Calculated properties

La₂Zn₅Al₃ (space group P-4m2) (at p = 3 GPa) was studied in AM05 (remark: doubtful), where its density of states within about 0.2 eV of the Fermi level equals 0.386 states/eV per atom. BaPdP (space group P6₃/mmc) was studied in TM, where its density of states within about 0.2 eV of the Fermi level equals 0.631 states/eV per atom.